Computed values

Task: estimate the GGA-PBEsol result for Cu₂SiSe₃ (#44).
Answer: bulk modulus K 76 GPa

Task: estimate the SevenNet-l3i5 (machine-learned potential) result for Nb₂TaTi (#47).
Answer: bulk modulus K 160 GPa

Q: What does HSE12s give for Al₃Ag₂La (#191)?
A: The bulk modulus K is 84 GPa.

Task: estimate the MACE-MPA-0+D3(BJ) (machine-learned potential) result for NaK₃Rb₂Cs₂S₄ (#42).
Answer: bulk modulus K 19 GPa

Task: estimate the HSE12s result for ordered MgSb₁.₅As₀.₅ (#5).
Answer: bulk modulus K 34 GPa

Q: What does GGA-PBEsol give for YPd3Al2 (P6/mmm)?
A: The bulk modulus K is 137 GPa.

Q: What does SevenNet-0 (machine-learned potential) give for AlCo₂Si (#123)?
A: The bulk modulus K is 162 GPa.

Q: What does HSE give for Sc2Ti4C3 (C2/m)?
A: The bulk modulus K is 117 GPa.

Task: estimate the GGA-PBEsol result for Zn₂CuY₃ (#123).
Answer: bulk modulus K 70 GPa

Task: estimate the PET-OMAD-S (machine-learned potential) result for Cu₂SiO₃ (#36) (remark: doubtful).
Answer: bulk modulus K 57 GPa

Task: estimate the PET-MAD-S 1.6 (machine-learned potential) result for La2InGe (P4/mmm).
Answer: bulk modulus K 57 GPa

Q: What does GGA-PBEsol give for CuPd₄Si₃ (#123)?
A: The bulk modulus K is 176 GPa.